Calculated properties

DFT-PBEsol predicts that Hf3ZrO8 [C2/m] has a lowest optical phonon at the zone centre (negative if imaginary) of 78.89 cm⁻¹, a mean lattice thermal conductivity at 300 K of 15.79 W/(m K) and a mean lattice thermal conductivity at 300 K with a single isotope of each element of 15.89 W/(m K).
r2SCAN+SOC gives ZnMgZr2Sc8 [I4/mmm] a calculated band gap of 0.00 eV.
vdW-DF3-opt2 predicts that gold (Au) (+1% uniaxial deformation along [110]) has a density of states within about 0.2 eV of the Fermi level of 0.285 states/eV per atom, a mean Fermi velocity of 13.47 10⁵ m/s, an energy relative to the unstrained cell of 0.296 meV/atom and a uniaxial stress, positive in tension of 0.645 GPa.
MGGAC gives Ag2RbK3Sb2 [Pm] a calculated band gap of 1.61 eV.